LC-ωPBE-D3(BJ)/SMD//B3LYP-D4 predicts that the aqueous cleavage of the Si-O bond of Si(OH)3-OSiH3 (a cluster model of SiO2) by H3PO4 with H3O⁺ (3 further explicit waters, etchant at 1 mol/L, its parts already together, associative path) (remark: this method missed its lab check; a lower path may exist) has a Gibbs energy barrier at 25 °C (largest rise from the reactants or any minimum reached first) of 73.0 kJ/mol and a log10 of the Eyring rate per bond in s⁻¹ (25 °C, 1 mol/L of preassociated etchant) of 0.0.
ωB97M-V/C-PCM//B3LYP-D4 predicts that the H₃O⁺-assisted cleavage of the Si–N bond of Si(NHSiH₃)₃-NH₂ (a Si3N4 model cluster) by H₃PO₄ in water (associative route in 1 M pre-associated etchant with 3 extra explicit solvent waters) (remark: this method missed its lab check; ωB97M-V's Si-N barriers are far below those from measured etch rates) has a Gibbs energy barrier at 25 °C (largest rise from the reactants or any minimum reached first) of 12.2 kJ/mol and a log10 of the Eyring rate per bond in s⁻¹ (25 °C, 1 mol/L of preassociated etchant) of 10.6.
ωB97M-V/SMD//B3LYP-D4 gives the cleavage of the Si–Ge bond by aqueous F⁻ in the SiF₃-Ge(SiH₃)₃ cluster model of SiGe (3 added explicit waters, c(etchant) = 1 mol/L, associative path instead of the lowest path located) (remark: this method missed its lab check; rough, as a constrained structure stands in for a saddle; ωB97M-V's barriers for Ge and SiGe are far above those from measured etch rates) a Gibbs energy barrier at 25 °C (largest rise from the reactants or any minimum reached first) of 26.3 kJ/mol.
ωB97M-V/C-PCM//B3LYP-D4 predicts that the aqueous cleavage of the Si-Si bond of Si(OSiH3)2(SiH3)-SiH3 (a cluster model of silicon under its native oxide) by F⁻ (with 3 extra explicit water molecules and 1 M etchant, via an associative route) (remark: this method missed its lab check; B3LYP-D4 and ωB97M-V disagree, so the saddle may be misplaced) has a Gibbs energy barrier at 25 °C (largest rise from the reactants or any minimum reached first) of 49.3 kJ/mol and a log10 of the Eyring rate per bond in s⁻¹ (25 °C, 1 mol/L of etchant) of 4.2.
PBE0-D3(BJ)/SMD//B3LYP-D4 gives the Si–N bond-breaking reaction of Si(OH)F₂-NHSiH₃ (a cluster representing silicon nitride) with HF and H₃PO₄ in water (associative route in 1 M pre-associated etchant with 3 extra explicit solvent waters) (remark: this method missed its lab check; ωB97M-V's Si-N barriers are far below those from measured etch rates) a Gibbs energy barrier at 25 °C (largest rise from the reactants or any minimum reached first) of 37.7 kJ/mol and a log10 of the Eyring rate per bond in s⁻¹ (25 °C, 1 mol/L of preassociated etchant) of 6.2.
DLPNO-CCSD(T)/CBS//B3LYP-D4 plus ωB97M-V/SMD solvation gives the Si-N cleavage reaction in the SiN_x wet etch by aqueous HF (model cluster Si(NH₂)₃-NH₂) (microsolvated with 1 extra H2O, 1 mol·L⁻¹ etchant, associative (via adduct)) (remark: this method missed its lab check; ωB97M-V's Si-N barriers are far below those from measured etch rates) a Gibbs energy barrier at 25 °C (largest rise from the reactants or any minimum reached first) of 20.8 kJ/mol and a log10 of the Eyring rate per bond in s⁻¹ (25 °C, 1 mol/L of etchant) of 9.2.
ωB97M-V/C-PCM//B3LYP-D4 gives Ge–Ge bond oxidation in Ge(OH)₂F-GeH₃ (a germanium cluster model) by H₂O₂ in aqueous solution (+3 explicit H₂O, c(etchant) = 1 mol/L, stepwise oxidation, alternative to the most favorable path found) (remark: this method missed its lab check; ωB97M-V's barriers for Ge and SiGe are far above those from measured etch rates) a Gibbs energy barrier at 25 °C (largest rise from the reactants or any minimum reached first) of 112.6 kJ/mol.
ωB97M-V/SMD//B3LYP-D4 gives the cleavage of the Sn–O bond by aqueous F⁻ in the Sn(OH)-OSnOH cluster model of SnO (3 extra explicit H2O, [etchant] = 1 M, incoming ligand coordinates to the metal first) (remark: this method missed its lab check; the metal has fewer neighbors than in many solids, so may react far more easily than its film; the metal may hold too few waters; ωB97M-V's barriers on metals are below measured ones; forms with a further bridge, which can be much lower, were left out) a Gibbs energy barrier at 25 °C (largest rise from the reactants or any minimum reached first) of 30.2 kJ/mol and a log10 of the Eyring rate per bond in s⁻¹ (25 °C, 1 mol/L of etchant) of 7.5.
ωB97M-V/C-PCM//B3LYP-D4 predicts that Sc–O bond cleavage in Sc(OH)₂(H₂O)-OSc(OH)₂(H₂O) (a cluster model of Sc₂O₃) by HCl in aqueous solution (route starting with metal binding of the new group, in 1 M pre-associated etchant with 3 extra explicit solvent waters) (remark: this method missed its lab check; the metal has fewer neighbors than in many solids, so may react far more easily than its film; the metal may hold too few waters; ωB97M-V's barriers on metals are below measured ones; forms with a further bridge, which can be much lower, were left out) has a Gibbs energy barrier at 25 °C (largest rise from the reactants or any minimum reached first) of 48.2 kJ/mol and a log10 of the Eyring rate per bond in s⁻¹ (25 °C, 1 mol/L of preassociated etchant) of 4.4.
r2SCAN-D4/SMD//B3LYP-D4 predicts that the aqueous cleavage of the Si-C bond of SiF3-C6H5 (a cluster model of a low-k film, as made or after a plasma) by water (3 further explicit waters, in pure water, an alternative to the lowest path found, associative path) (remark: this method missed its lab check) has a Gibbs energy barrier at 25 °C (largest rise from the reactants or any minimum reached first) of 100.4 kJ/mol.
ωB97M-V/SMD//B3LYP-D4 predicts that the aqueous cleavage of the Si-O bond of Si(OH)3-OC2H5 (a cluster model of deposited SiO2) by HF with H3O⁺ (3 further explicit waters, etchant at 1 mol/L, its parts already together, an alternative to the lowest path found, associative path) (remark: this method missed its lab check) has a Gibbs energy barrier at 25 °C (largest rise from the reactants or any minimum reached first) of 66.1 kJ/mol.
LC-ωPBE-D3(BJ)/SMD//B3LYP-D4 gives the aqueous oxidation of the Si-As bond of SiH2(OH)-AsH2 (a cluster model of arsenic-doped silicon) by peracetic acid with HF (3 additional explicit waters, 1 M preassociated etchant, alternative (not the lowest) path, multistep oxidation) (remark: this method missed its lab check; rough, as a constrained structure stands in for a saddle) a Gibbs energy barrier at 25 °C (largest rise from the reactants or any minimum reached first) of 103.6 kJ/mol.
PBE0-D3(BJ)/SMD//B3LYP-D4 predicts that the aqueous oxidation of the Si-Si bond of SiH(OSiH3)(SiH3)-SiH3 (a cluster model of silicon's native oxide) by H2O2 with HCl (3 further explicit waters, etchant at 1 mol/L, its parts already together, an alternative to the lowest path found, multistep oxidation) (remark: this method missed its lab check) has a Gibbs energy barrier at 25 °C (largest rise from the reactants or any minimum reached first) of 111.1 kJ/mol.
PBE0-D3(BJ)/SMD//B3LYP-D4 predicts that neutral Sc–N bond hydrolysis in ScCl₂(H₂O)–NHSc(OH)₂(H₂O) (ScN cluster model) in water (model with 3 extra explicit waters, bond hydrolysis in pure water) (remark: this method missed its lab check; the metal has fewer neighbors than in many solids, so may react far more easily than its film; the metal may hold too few waters; ωB97M-V's barriers on metals are below measured ones; forms with a further bridge, which can be much lower, were left out) has a Gibbs energy barrier at 25 °C (largest rise from the reactants or any minimum reached first) of 58.5 kJ/mol and a log10 of the Eyring rate per bond in s⁻¹ (25 °C, in pure water) of 2.5.
ωB97M-V/C-PCM//B3LYP-D4 predicts that the aqueous cleavage of the Ge-Ge bond of GeH3-GeH3 (a cluster model of germanium) by F⁻ with NH4⁺ (3 further explicit waters, etchant at 1 mol/L, its parts already together, direct path with no adduct) (remark: this method missed its lab check; ωB97M-V's barriers for Ge and SiGe are far above those from measured etch rates) has a Gibbs energy barrier at 25 °C (largest rise from the reactants or any minimum reached first) of 144.2 kJ/mol and a log10 of the Eyring rate per bond in s⁻¹ (25 °C, 1 mol/L of preassociated etchant) of -12.5.
LC-ωPBE-D3(BJ)/SMD//B3LYP-D4 predicts that the breaking of the zinc–oxygen bond by aqueous HF₂⁻ in the Zn(OH)(H₂O)₂–OIn(OH)₂(H₂O) cluster model of indium, gallium, zinc or tin oxide (for example IGZO or ITO) (3 extra explicit H2O, [etchant] = 1 M, incoming ligand coordinates to the metal first) (remark: this method missed its lab check; the metal has fewer neighbors than in many solids, so may react far more easily than its film; the metal may hold too few waters; ωB97M-V's barriers on metals are below measured ones; forms with a further bridge, which can be much lower, were left out) has a Gibbs energy barrier at 25 °C (largest rise from the reactants or any minimum reached first, even off the path) of 31.9 kJ/mol and a log10 of the Eyring rate per bond in s⁻¹ (25 °C, 1 mol/L of etchant) of 7.2.
LC-ωPBE-D3(BJ)/SMD//B3LYP-D4 predicts that the cleavage of the Si–H bond in Si(SiH₃)₃-H (Si cluster model) by aqueous OH⁻ (microsolvated with 1 extra H2O, 1 mol·L⁻¹ etchant, associative (via adduct)) (remark: this method missed its lab check; with so few waters the barrier may be far off) has a Gibbs energy barrier at 25 °C (largest rise from the reactants or any minimum reached first) of 57.8 kJ/mol and a log10 of the Eyring rate per bond in s⁻¹ (25 °C, 1 mol/L of etchant) of 2.7.
r2SCAN-D4/SMD//B3LYP-D4 gives the aqueous oxidation of the Si-Si bond of SiH2(OH)-SiH3 (a cluster model of silicon) by H2O2 with HCl (3 further explicit waters, etchant at 1 mol/L, its parts already together, multistep oxidation) (remark: this method missed its lab check) a Gibbs energy barrier at 25 °C (largest rise from the reactants or any minimum reached first) of 49.8 kJ/mol and a log10 of the Eyring rate per bond in s⁻¹ (25 °C, 1 mol/L of preassociated etchant) of 4.1.
ωB97M-V/SMD//B3LYP-D4 predicts that Si-Ge bond oxidation in an aqueous medium with H₂O₂ as the oxidizing agent (SiGe represented by a Si(GeH₃)(OH)₂-GeH₃ cluster) (4 more waters included explicitly, 1 mol dm⁻³ etchant, oxidation proceeds stepwise) (remark: this method missed its lab check; ωB97M-V's barriers for Ge and SiGe are far above those from measured etch rates) has a Gibbs energy barrier at 25 °C (largest rise from the reactants or any minimum reached first) of 84.4 kJ/mol, a log10 of the Eyring rate per bond in s⁻¹ (25 °C, 1 mol/L of etchant) of -2.0 and a log10 of the second-order Eyring rate constant per bond in L mol⁻¹ s⁻¹ (25 °C, dilute limit) of -2.0.
ωB97M-V/SMD//B3LYP-D4 predicts that Sc–O bond cleavage in Sc(OH)F(H₂O)-OSc(OH)₂(H₂O) (a cluster model of Sc₂O₃) by H₃PO₄ in aqueous solution (3 extra explicit H2O, [etchant] = 1 M, incoming ligand coordinates to the metal first) (remark: this method missed its lab check; the metal has fewer neighbors than in many solids, so may react far more easily than its film; the metal may hold too few waters; ωB97M-V's barriers on metals are below measured ones; forms with a further bridge, which can be much lower, were left out) has a Gibbs energy barrier at 25 °C (largest rise from the reactants or any minimum reached first) of 51.0 kJ/mol and a log10 of the Eyring rate per bond in s⁻¹ (25 °C, 1 mol/L of etchant) of 3.9.
ωB97M-V/SMD//B3LYP-D4 gives the aqueous-phase scission of the Si-O linkage by HF in the Si(CH₃)(OH)₂-OSiH₃ cluster representing a low-κ SiCOH dielectric (no additional explicit H2O molecules, 1 mol/L etchant, associative route) (remark: this method missed its lab check) a Gibbs energy barrier at 25 °C (largest rise from the reactants or any minimum reached first) of 96.6 kJ/mol, a log10 of the Eyring rate per bond in s⁻¹ (25 °C, 1 mol/L of etchant) of -4.1 and a log10 of the second-order Eyring rate constant per bond in L mol⁻¹ s⁻¹ (25 °C, dilute limit) of -4.1.
ωB97M-V/SMD//B3LYP-D4 gives the aqueous cleavage of the Si-N bond of SiF3-N(SiH3)2 (a cluster model of silicon nitride) by OH⁻ (6 further explicit waters, etchant at 1 mol/L, a second alternative to the lowest path found, associative path) (remark: this method missed its lab check; rough, as a constrained structure stands in for a saddle; ωB97M-V's Si-N barriers are far below those from measured etch rates) a Gibbs energy barrier at 25 °C (largest rise from the reactants or any minimum reached first) of 80.7 kJ/mol.
LC-ωPBE-D3(BJ)/SMD//B3LYP-D4 predicts that aqueous H₂O₂/NH₃ oxidation of the Si-H bond, with Si(OSiH₃)(SiH₃)₂-H as a cluster model of the native oxide of silicon (microsolvated by 3 additional waters, 1 M etchant with its components preassociated, oxidation via a stepwise route) (remark: this method missed its lab check) has a Gibbs energy barrier at 25 °C (largest rise from the reactants or any minimum reached first) of 102.2 kJ/mol and a log10 of the Eyring rate per bond in s⁻¹ (25 °C, 1 mol/L of preassociated etchant) of -5.1.
LC-ωPBE-D3(BJ)/SMD//B3LYP-D4 gives the aqueous cleavage of the Si-H bond of Si(GeH3)3-H (a cluster model of SiGe) by OH⁻ with N(CH3)4⁺ (3 further explicit waters, etchant at 1 mol/L, its parts already together, associative path) (remark: this method missed its lab check) a Gibbs energy barrier at 25 °C (largest rise from the reactants or any minimum reached first) of 81.0 kJ/mol and a log10 of the Eyring rate per bond in s⁻¹ (25 °C, 1 mol/L of preassociated etchant) of -1.4.
PBE0-D3(BJ)/SMD//B3LYP-D4 predicts that the aqueous oxidation of the Ge-Si bond of Ge(OH)-Si at a corner of a ten-atom cage cut from silicon and capped with H, as on a (111) face, with Si elsewhere (a cluster model of SiGe) by HO2⁻ (3 further explicit waters, etchant at 1 mol/L, multistep oxidation) (remark: this method missed its lab check; ωB97M-V's barriers for Ge and SiGe are far above those from measured etch rates) has a Gibbs energy barrier at 25 °C (largest rise from the reactants or any minimum reached first) of 29.0 kJ/mol and a log10 of the Eyring rate per bond in s⁻¹ (25 °C, 1 mol/L of etchant) of 7.7.
ωB97M-V/SMD//B3LYP-D4 predicts that the Si-H bond cleavage of cluster Si(GeH₃)₃-H (SiGe model) by H2O(aq) helped by H₃PO₄ (with 3 extra water molecules treated explicitly, 1 mol L⁻¹ etchant, direct pathway involving no adduct) (remark: this method missed its lab check) has a Gibbs energy barrier at 25 °C (largest rise from the reactants or any minimum reached first) of 147.6 kJ/mol, a log10 of the Eyring rate per bond in s⁻¹ (25 °C, 1 mol/L of etchant) of -13.1 and a log10 of the second-order Eyring rate constant per bond in L mol⁻¹ s⁻¹ (25 °C, dilute limit) of -13.1.
r2SCAN-D4/SMD//B3LYP-D4 gives neutral Sc–N bond hydrolysis in Sc(OH)F(H₂O)–NHSc(OH)₂(H₂O) (ScN cluster model) in water (model with 3 extra explicit waters, bond hydrolysis in pure water) (remark: this method missed its lab check; the metal has fewer neighbors than in many solids, so may react far more easily than its film; the metal may hold too few waters; ωB97M-V's barriers on metals are below measured ones; forms with a further bridge, which can be much lower, were left out) a Gibbs energy barrier at 25 °C (largest rise from the reactants or any minimum reached first) of 41.3 kJ/mol and a log10 of the Eyring rate per bond in s⁻¹ (25 °C, in pure water) of 5.6.
ωB97M-V/SMD//B3LYP-D4 gives the aqueous reaction of HF₂⁻ and NH₄⁺ with Si(NHSiH₃)₂(NH₂)-NH₂ (a model cluster for Si3N4) that breaks the Si–N bond (associative route in 1 M pre-associated etchant with 3 extra explicit solvent waters) (remark: this method missed its lab check; ωB97M-V's Si-N barriers are far below those from measured etch rates) a Gibbs energy barrier at 25 °C (largest rise from the reactants or any minimum reached first, even off the path) of 25.0 kJ/mol and a log10 of the Eyring rate per bond in s⁻¹ (25 °C, 1 mol/L of preassociated etchant) of 8.4.
r2SCAN-D4/SMD//B3LYP-D4 gives the aqueous cleavage of the Zr-O bond of ZrF3-OSi(OH)3 (a cluster model of a silicate of Zr) by HF2⁻ (3 further explicit waters, etchant at 1 mol/L, a path on which the metal first binds the new group) (remark: this method missed its lab check; the metal has fewer neighbors than in many solids, so may react far more easily than its film; the metal may hold too few waters; ωB97M-V's barriers on metals are below measured ones; forms with a further bridge, which can be much lower, were left out) a Gibbs energy barrier at 25 °C (largest rise from the reactants or any minimum reached first) of 37.8 kJ/mol and a log10 of the Eyring rate per bond in s⁻¹ (25 °C, 1 mol/L of etchant) of 6.2.
ωB97M-V/C-PCM//B3LYP-D4 gives the aqueous cleavage of the Si-N bond of Si(OSiH3)(NH2)2-NHSiH3 (a cluster model of silicon oxynitride) by HO2⁻ (keeping its O-O bond) (with 3 extra explicit water molecules and 1 M etchant, via an associative route) (remark: this method missed its lab check; ωB97M-V's Si-N barriers are far below those from measured etch rates) a Gibbs energy barrier at 25 °C (largest rise from the reactants or any minimum reached first) of 49.7 kJ/mol and a log10 of the Eyring rate per bond in s⁻¹ (25 °C, 1 mol/L of etchant) of 4.1.
PBE0-D3(BJ)/SMD//B3LYP-D4 predicts that the aqueous oxidation of the Ge-Ge bond of GeH(GeH3)(OH)-GeH3 (a cluster model of germanium) by H2O2 with HF (3 further explicit waters, etchant at 1 mol/L, its parts already together, multistep oxidation) (remark: this method missed its lab check; ωB97M-V's barriers for Ge and SiGe are far above those from measured etch rates) has a Gibbs energy barrier at 25 °C (largest rise from the reactants or any minimum reached first) of 123.2 kJ/mol and a log10 of the Eyring rate per bond in s⁻¹ (25 °C, 1 mol/L of preassociated etchant) of -8.8.
ωB97M-V/C-PCM//B3LYP-D4 predicts that aqueous H₃PO₄ attack breaking the Si-O bond at Si(CH₃)₂-O in the low-κ organosilicate ring model Si(CH₃)₂O(SiH₂O)₂ (with 3 extra water molecules treated explicitly, 1 mol L⁻¹ etchant, direct pathway involving no adduct) (remark: this method missed its lab check) has a Gibbs energy barrier at 25 °C (largest rise from the reactants or any minimum reached first) of 110.2 kJ/mol and a log10 of the Eyring rate per bond in s⁻¹ (25 °C, 1 mol/L of etchant) of -6.5.